First-principles data

Ti-doped antipolar orthorhombic Pbca HfO$_2$ with 6.25% of the cation sites occupied by Ti, epitaxially strained to the (001) plane of the polar phase at -2% biaxial strain, in its own lowest-energy orientation, single Hf$_{30}$Ti$_2$O$_{64}$ SQS | r2SCAN+rVV10 | average Bader charge of Ti: 2.36 e | average Bader charge of Hf: 2.73 e | average Bader charge of O: -1.35 e
am-InGaZnO$_4$, O atom (bonded to 2 In, 1 Ga and 1 Zn; to 3 In, 1 Ga and 1 Zn without the defect; 2.87 Å from the defect) at an O vacancy (charge 0; the missing O was bonded to 3 In and 1 Ga; nearest metals In at 1.8 Å, In at 2.0 Å, In at 2.2 Å, Ga at 2.4 Å and Ga at 3.3 Å) | DFT (r2SCAN) (remark: not checked against measurements; a learned potential made the glass; with the core hole its sign may differ) | O 1s XPS binding energy shift (initial-state approximation) referenced to the mean of all O sites in the defect-free film: 0.21 eV | initial-state ΔBE(O 1s) vs. the same atom without the defect: 0.12 eV
gaseous NbS, name: niobium monosulfide | PBE0-D3(BJ)//ωB97X-D3(BJ) (remark: not checked against measurements) | ionization energy without geometry relaxation: 7.38 eV | IE_ad: 7.37 eV | vertical electron affinity (VEA): 1.02 eV
clean Co(0001), inhibitor layer of acetic acid (bound by AcOH → C2H3O2* + ½ H2), 1.47 nm² periodic slab model | rev-vdW-DF2//r2SCAN+rVV10 (remark: r2SCAN+rVV10 missed its lab check on layers' densities and losses) | differential adsorption reaction energy per molecule, 0 → 0.7 molecules/nm² (negative = exothermic): -0.88 eV | differential adsorption reaction energy per molecule, 0.7 → 1.4 molecules/nm² (negative = exothermic): -0.94 eV | differential adsorption reaction energy per molecule, 1.4 → 2 molecules/nm² (negative = exothermic): -1.02 eV | differential adsorption reaction energy per molecule, 2 → 2.7 molecules/nm² (negative = exothermic): -0.95 eV | differential adsorption reaction energy per molecule, 2.7 → 4.1 molecules/nm² (negative = exothermic): -0.95 eV | differential adsorption reaction energy per molecule, 4.1 → 4.8 molecules/nm² (negative = exothermic): -1.11 eV
gas-phase electron-impact dissociative ionization MoF$_4$Cl + e⁻ → Cl⁺ + MoF$_4$ + 2e⁻ | B2GP-PLYP-D3(BJ)//ωB97X-D3(BJ) (remark: not checked against measurements) | 0 K thermochemical limit for the reaction: 15.57 eV
non-crystalline In–Ga–Zn oxide with [In]:[Ga]:[Zn] = 4:1:1, O atom (bonded to 3 In and 1 Ga; 2.87 Å from the defect) at an O vacancy holding one H (charge -1; as H on metal; the missing O was bonded to 3 In and 1 Ga; nearest metals In at 1.6 Å, In at 1.7 Å, In at 2.5 Å, In at 3.3 Å and In at 3.4 Å) | DFT (r2SCAN) (remark: not checked against measurements; a learned potential made the glass; it may ionize in a larger cell; metals trap two of the electrons, and in HSE06 such forms are almost never as stable as charge +1; without the cell's charged background, about 0.2 eV higher per unit of positive charge; with the core hole its sign may differ) | O 1s XPS binding energy shift (initial-state approximation) referenced to the mean of all O sites in the defect-free film: 0.70 eV | initial-state ΔBE(O 1s) vs. the same atom without the defect: -0.06 eV
Mo(110), with half a layer of O in threefold hollows (2×1), N atom (in C8H24N4Ta; bonded to 2 C and Ta; one of 3 alike) of reacted Ta(NMe2)5 (split into C8H24N4Ta (on Mo and O) and C2H6N (on Mo)), coverage 0.89 per nm² | r2SCAN+rVV10 (remark: other products may be lower) | minimum N–C bond length: 1.45 angstrom | maximum N–C bond length: 1.46 angstrom | N–Ta bond length: 2.01 angstrom | height relative to the topmost heavy atom of the surface before adsorption: 2.5 angstrom
the gas-phase dissociative electron attachment e⁻ + GeF(NH2)2 → GeF(NH2) + NH2⁻ | PBE0-D3(BJ)//ωB97X-D3(BJ) (remark: not checked against measurements) | 0 K thermochemical limit for the reaction: 0.87 eV
gaseous SiF2(NCO), name: difluoro(isocyanato)silicon | binary-encounter-Bethe (BEB) theory on Hartree-Fock orbitals with an ωB97M-V threshold (remark: not checked against measurements) | ⟨σ$_{ion}$ v⟩ for Maxwellian electrons at kT_e = 2 eV: 9.3e-17 m³/s | ⟨σ$_{ion}$ v⟩ for Maxwellian electrons at kT_e = 3 eV: 7.9e-16 m³/s | ⟨σ$_{ion}$ v⟩ for Maxwellian electrons at kT_e = 5 eV: 5.9e-15 m³/s | ⟨σ$_{ion}$ v⟩ for Maxwellian electrons at kT_e = 10 eV: 3.8e-14 m³/s
the gas-phase dissociation HfOCl2 → HfOCl + Cl | r2SCAN-D4//ωB97X-D3(BJ) (remark: not checked against measurements) | bond dissociation energy at 0 K: 4.96 eV
β-Si$_3$N$_4$, N-site S, N 2c site on the threefold axis, +1 charge state, free-carrier scattering neglected, defect concentration 1 × 10²⁰ cm⁻³, directionally averaged | PBEsol (partly with r2SCAN force constants) + T-matrix and Boltzmann transport (remark: the same calculation in r2SCAN missed its lab check on dopants that give free carriers; the defect's scattering is probably a little low; this method makes the pure crystal's conductivity far too high) | lattice thermal conductivity κ$_L$ at room temperature for a boundary mean free path of 20 nm: 18.4 W/(m K) | lattice thermal conductivity κ$_L$ at room temperature for a boundary mean free path of 100 nm: 37.7 W/(m K) | lattice thermal conductivity κ$_L$ at room temperature for a boundary mean free path of 1000 nm: 68.6 W/(m K)
homogeneous gas reaction in which MoO$_2$Br$_2$ and BH$_3$ swap ligands to yield MoH(O)$_2$Br and BH$_2$Br | collision-limit rate theory on r2SCAN-D4//ωB97X-D3(BJ) (remark: not checked against measurements; no saddle was found, and the real rate may be far lower) | common logarithm of an upper bound on the second-order rate coefficient in cm³ molecule⁻¹ s⁻¹ at 100 °C in the infinite-pressure limit: -15.5 | common logarithm of an upper bound on the second-order rate coefficient in cm³ molecule⁻¹ s⁻¹ at 200 °C in the infinite-pressure limit: -13.9 | common logarithm of an upper bound on the second-order rate coefficient in cm³ molecule⁻¹ s⁻¹ at 300 °C in the infinite-pressure limit: -12.8 | common logarithm of an upper bound on the second-order rate coefficient in cm³ molecule⁻¹ s⁻¹ at 400 °C in the infinite-pressure limit: -12.1